* amorphous Si3N4 film surface with NH2 and NH site densities of 4.3 and 4.3 nm⁻², respectively, reaction N-H* + Si2H6 → N-SiH2(SiH3)* + H2, 1.16 nm² supercell, gas pressure 10 Pa: transition-state theory on HSE06-D3(BJ)//r2SCAN+rVV10 (remark: r2SCAN+rVV10 missed its lab check on sticking probabilities; a lower path may exist; its edge-sharing tetrahedra may be unusually reactive; one patch of a glass that a learned potential made; the slab has a lower form) Arrhenius activation energy at 250 °C, relative to the adsorbed state 1.24 eV, log10(k/s⁻¹) from the adsorbed state at 250 °C -0.5, log10 of the backward rate constant (s⁻¹) at 250 °C -5.0, log10 of the reaction probability per impingement at T = 250 °C -11.2
* nitrided SiO2 on the (0001) and (000-1) faces of 4H-SiC, C atom (bonded to 1 H at 1.10 Å and 3 Si at 1.92 to 1.96 Å; bonded to the added H; 3.9 Å into the 4H-SiC from the interface at the Si face (0001) of 4H-SiC) at interstitial H (charge +1; 4.5 Å into the 4H-SiC from the interface at the Si face (0001) of 4H-SiC) in a stack: PBEsol ΔSCF on HSE06 geometries (remark: atoms' shifts narrowly missed their lab check; one small model of the interface) EB(C 1s) − ⟨EB⟩(C 1s inside defect-free 4H-SiC) 1.41 eV, C 1s ΔBE (initial-state part, ref. mean BE inside 4H-SiC without the defect) 1.41 eV, final-state shift ΔE_final(C 1s) vs. the mean line inside defect-free 4H-SiC 0.00 eV
* reaction Ni(Me-amd)* → Ni* + Me-amd* on Si-terminated NiSi2(111), Me-amd: N,N'-dimethylacetamidinate: harmonic transition-state theory on r2SCAN+rVV10//rev-vdW-DF2 (remark: the same calculation in rev-vdW-DF2 missed its lab check on barriers; a much lower path may exist) log10 of the forward rate constant in s⁻¹ at 200 °C -0.9, log10 of the forward rate constant in s⁻¹ at 300 °C 1.5, log10 of the forward rate constant in s⁻¹ at 400 °C 3.2, log10 of the reverse rate constant in s⁻¹ at 300 °C, per site at unit coverages 5.3
* amorphous In-Ga-Zn-O (In:Ga:Zn = 2:1:1), O atom (neighbours Ga at 1.80 Å (which has 4 O), Ga at 1.81 Å (4 O), In at 2.60 Å (6 O)), pristine, quenched model 2: r2SCAN ΔSCF (remark: not checked against measurements; a learned potential made the glass) O 1s core-level shift (CLS) from the mean O binding energy in the pristine film 0.08 eV
* unpassivated surface of amorphous InGaZnO4, etch step SF4(g) → F (on 1 Ga) + SF3 (on 1 O) (SF4 breaking its S-F bond), computational cell spanning 1.16 nm² in the surface plane: HSE06-D3(BJ)//r2SCAN+rVV10 (remark: not checked against measurements; one patch of a glass that a learned potential made) ΔE_ads prior to reaction (< 0 when bound) -0.56 eV, relative energy of the product (separated reactants = 0) -1.59 eV
* NH2 at the θ-TaN(0001) surface, fully NH-terminated on the next N sites, molecular adsorbate, areal density 1.12 nm⁻²: r2SCAN+rVV10 (remark: not checked against measurements; the program warned about an electronic state; an idealized termination; at best metastable, as a reacted form is lower in r2SCAN+rVV10; a bond of the surface opens) adsorbate binding energy Eb (more negative = stronger binding) -1.03 eV
* reaction Ti(CH3)2Cp2* → Ti(CH2)(CH3)Cp2* + H* on Si-terminated TiSi(210) (axes b < c < a): RPBE//rev-vdW-DF2 (remark: the barrier may be too low, as DFT didn't follow the whole path; the reactant is unbound in this method, so this means little) activation energy from the adsorbed reactant 1.30 eV
* bare (010) surface of NiSi (space group Pnma, b < a and b < c), surface Si atom (bonded to 4 Ni and Si, and to Cl and Mo of the adsorbate; level with the adsorbate-free surface's top heavy atom) beside intact adsorbed MoCl5, adsorbate coverage of 0.89 per nm²: r2SCAN on r2SCAN+rVV10 geometries (remark: the thin slab distorts; the surface is metastable, as it has a lower form; partly dissociated, with a bond stretched by over 18%; at best metastable, as a reacted form is lower) Q_Bader of Si (ground state) 0.63 e, Q_Bader of Si (final state, incl. core-hole charge) -0.12 e
* isolated Y atom on unsupported graphene with a divacancy whose rim has 4 C sites occupied by N, TS for passing through the sheet: r2SCAN+rVV10 atom-to-midplane distance of the sheet 0.05 Å, Bader charge of Y 2.17 e, Hirshfeld spin population of Y, N↑ − N↓ 0.00 μB, total spin magnetic moment 0 μB, shortest Y-N distance 2.13 Å, shortest Y-C distance 2.62 Å
* gas-phase reaction VH4 → VH3 + H: CCSD(T)//PBE0-D3(BJ) (remark: not checked against measurements; a large T1 diagnostic) bond dissociation enthalpy, ΔH_298 178.0 kJ mol⁻¹
* amorphous In-Ga-Zn-O (In:Ga:Zn = 1:1:2), In atom (bonded to 5 O at 2.05 to 2.51 Å), pristine, quenched model 1: HSE06 on r2SCAN geometries (remark: such values missed their lab check, which had only other elements; a learned potential made the glass) nuclear quadrupole interaction constant C_Q(¹¹⁵In) -348 MHz
* H-elimination step cyclo[CH2CH2CH2CH2CH2CH2]* → cyclo[CH2CH2CH2CH2CH2CH]* + H* on an Mo(110) slab: harmonic transition-state theory on optB88-vdW//rev-vdW-DF2 (remark: the same calculation in rev-vdW-DF2 missed its lab check on barriers) log10 of the forward rate constant in s⁻¹ at 200 °C 5.6, log10 of the forward rate constant in s⁻¹ at 300 °C 6.8, log10 of the forward rate constant in s⁻¹ at 400 °C 7.6, log10 of the reverse rate constant in s⁻¹ at 300 °C, per site at unit coverages 4.6, log10 of the reactive sticking coefficient at 300 °C -2.1
* polar orthorhombic (Pca21) HfO2 with Al on 6.25% of the cation sites and compensating vacancies on 1.56% of the O sites, (111) layer strained biaxially by +1%, random alloy modelled by a single Hf30Al2O63 SQS, no domain walls, long axis as 1 and polarization direction as 3, fluorite taken as the nonpolar reference: DFT-LDA (remark: not checked against measurements) effective piezoelectric coefficient d33,f of a clamped film along the film normal -1.18 pm/V
* wurtzite Al0.67Sc0.33N with B on 16.7% of the cation sites, (0001) film at -2% biaxial strain, one quasi-random Al24Sc16B8N48 cell: DFT-LDA (remark: the same calculation in HSE06 missed its lab check) theoretical Eg (counting any defect levels) 2.25 eV
* brookite TiO2 with 1 Ce for Ti in 8 formula units, stress-free, space group P1: HSE06 on r2SCAN+rVV10 geometries (remark: not checked against measurements; the brookite cell's phonons weren't tested) theoretical Eg 3.88 eV
* F-covered monoclinic ZrO2(-111), 18.0 F atoms/nm², reaction Zr* + F* + H(Me2amd)(g) → Zr(Me2amd)* + HF(g) (Me2amd = N,N'-dimethylacetamidinate) at a top Zr atom (originally bonded to already come out onto the surface, 6.4 Å from its site, and has 6 F), rebuilt surface structure, A_cell = 1.33 nm²: r2SCAN+rVV10 (remark: not checked against measurements; includes a rearrangement of the surface; the surface has many rebuilt forms, and lower ones may exist; the surface is metastable, as it has a lower form) ligand uptake energy (negative = exothermic) -0.20 eV
* diffusion of oxygen along the Σ3 (112)[1-10] symmetrical tilt grain boundary in face-centered cubic rhodium: DFT (PBEsol) (remark: the same calculation in r2SCAN missed its lab check) diffusion activation energy along [1-10], including any defect formation 0.45 eV, diffusion activation energy along [11-1], including any defect formation 1.58 eV, change in diffusion activation energy from bulk to boundary (direction of lowest activation energy) -1.03 eV, Qgb − Qv + E_seg (minimum over directions, E_seg < 0 for segregation) -2.16 eV
* CH2C(C)N* on Al-terminated Al3Ta(110): optB88-vdW//rev-vdW-DF2 (remark: the same calculation in rev-vdW-DF2 missed its lab check) formation energy referenced to gas-phase CH4, NH3 and H2 3.59 eV
* zinc-blende AlAs, W_Al defect: r2SCAN with HSE06 band edges (remark: such peaks were too low in GaN) emission maximum assuming radiative hole capture by a center of charge 0 1.28 eV
* clean Ru(0001) surface, reaction HfCp(NMe2)3 → C11H22HfN3* + H* (by C-H scission; HfCp(NMe2)3 = (cyclopentadienyl)tris(dimethylamido)hafnium) at a full inhibitor layer of 1,3-dimethylimidazol-2-ylidene (bound by IMe → C5H7N2* + ½ H2; 3.8 per nm²), less one molecule per cell,, 1.57 nm² supercell, gas pressure 10 Pa: transition-state theory on optB88-vdW//r2SCAN+rVV10 (remark: not checked against measurements; a product has no bond to the surface, and might desorb; assumes that the H is carried off; with estimated vibrations) log10 of the net turnover frequency in s⁻¹ at 150 °C, neglecting competing reactions -9.2, log10 of the net turnover frequency in s⁻¹ at 250 °C, neglecting competing reactions -8.7, log10 of the net turnover frequency in s⁻¹ at 350 °C, neglecting competing reactions -8.4
* gaseous SiH2MeCl, name: chloro(methyl)silane: r2SCAN-D4//ωB97X-D3(BJ) (remark: not checked against measurements) vertical ionization energy 10.75 eV, adiabatic ionization energy (AIE) 10.23 eV
* L12 Al3Sc, Nb_Sc defect: r2SCAN meta-GGA (remark: not checked against measurements) Ω_rel -7.0 Å³, dE_f/dε for biaxial strain in the (001) plane, tension positive 65 meV/%, strain derivative of the defect formation energy under uniaxial tension along [100] 27 meV/%
* monoclinic P21/c HfO2 with uncompensated V_O on 1.56% of the O sites, in-plane lattice fixed to that of the (111)-oriented polar phase under -2% biaxial strain, own lowest-energy orientation, Hf32O63 supercell: r2SCAN+rVV10 (remark: the monoclinic phase is strongly distorted) ρ 10.239 g cm⁻³, effective frequency of the polar phonons 319 cm^-1
* interstitial H in amorphous In-Zn oxide (In:Zn = 1:2), 156-atom sample no. 1: r2SCAN + transition-state theory (remark: a learned potential made the glass; not checked against measurements) proton/deuteron diffusivity ratio (100 °C) 2.0, proton/deuteron diffusivity ratio (200 °C) 1.8, proton/deuteron diffusivity ratio (300 °C) 1.6, proton/deuteron diffusivity ratio (400 °C) 1.5
* dissociation of gaseous SF into S and F atoms: PBE0-D3(BJ)//ωB97X-D3(BJ) (remark: not checked against measurements) bond dissociation energy D_0 3.63 eV
* boron-doped ZrO2, monoclinic P21/c polymorph, 6.25% cation-site substitution, 1.56% of O sites vacant as compensation, no applied stress, one SQS realization with cell contents Zr30B2O63: HSE06 on r2SCAN+rVV10 geometries (remark: not checked against measurements) theoretical Eg (counting any defect levels) 5.26 eV
* H-terminated Si0.75Ge0.25(001)-(2×1) apart from the reaction site, pseudomorphically strained to Si (−1.0%), reaction SiHCl3(g) → SiHCl2* + Cl* (dissociative adsorption) at the two atoms of one dimer (bare Ge and bare Ge), cell cross-section 2.36 nm² parallel to the surface: r2SCAN+rVV10 (remark: not checked against measurements; one random arrangement of the alloy) adsorption energy of the reactant before it reacts (negative values mean binding) -0.40 eV, product energy referenced to the separated reactants -1.69 eV
* perovskite-phase CaZrO3, biaxially strained (001) film, ε = -3%, space group P21/m, pseudo-cubic frame with a ≤ b: DFT (PBEsol) (remark: not checked against measurements) cell parameter a 3.871 Å, length of lattice vector b 3.871 Å, cell length c 4.082 Å, formula unit volume Vfu 61.14 Å³, average bond angle at the anions bridging octahedra 143.4 degrees, maximum absolute deviation of the lattice angles α, β, γ from 90° 2.0 degrees
* thermal NiAl ALD on the Al/Ni-terminated (110) face of NiAl with Ni(CO)4 in the first half-cycle and Al(CH3CH(CH2)CH3)3 in the second, doses: 10 Pa for 2 s then 100 Pa for 10 s, with 5 s purges: a mean-field microkinetic model on r2SCAN+rVV10//rev-vdW-DF2 (worse than guessing on published processes) (remark: this model missed its lab check; growth from the precursor alone may be false; the model has no sink for the precursor's carbon, so any that stays limits growth; no growth of NiAl, with solid C favoured; that may be false, as this functional puts deposition too far uphill; the precursor alone deposits more if its residues can form a compound; not yet steady) net Al gain per ALD cycle at a substrate temperature of 300 °C 0.078 atoms/nm², net Ni gain per ALD cycle at a substrate temperature of 300 °C 0.050 atoms/nm², net Al gain per ALD cycle at a substrate temperature of 400 °C 0.0076 atoms/nm², net Ni gain per ALD cycle at a substrate temperature of 400 °C 0.097 atoms/nm²
* cyclo[C(CF3)CHC(CF3)OSiHO] adsorbed on Ir(111): rev-vdW-DF2 shortest C–Ir bond length between adsorbate and surface 2.15 Å, shortest Si–Ir bond length between adsorbate and surface 2.32 Å, longest intra-adsorbate F-C bond length 1.36 Å, maximum C–C bond distance in the adsorbate 1.54 Å, longest intra-adsorbate C-O bond length 1.40 Å, longest intra-adsorbate O-Si bond length 1.71 Å
* Al3Zr (space group I4/mmm), Ti on Al's site, the 4c Al site, D023 structure: r2SCAN + defect scattering theory (remark: not checked against measurements; it's magnetic in only some functionals) average residual resistivity per at.% over crystal directions, dilute limit 25.0 μΩ cm per at.%, a-axis residual resistivity per atomic percent in the dilute limit 18.1 μΩ cm per at.%, Δρ0,c per at.% in the dilute limit 38.9 μΩ cm per at.%
* c-Si, F_i-Au_Si pair, charge -1, spin 1/2, about Cs symmetry, nucleus: Si with 4 Si at 2.36 Å, 3.8 Å from the atom with the most spin, mean of 2 alike: HSE06 hybrid DFT (remark: sensitive to the k-mesh; rough, as it's sensitive to the k-mesh; the isotropic part lacks core polarization) ²⁹Si principal hyperfine coupling constant (smallest in magnitude) -16.3 MHz, ²⁹Si principal hyperfine coupling constant (intermediate in magnitude) -16.8 MHz, ²⁹Si HF tensor principal value Aii (largest in magnitude) -23.7 MHz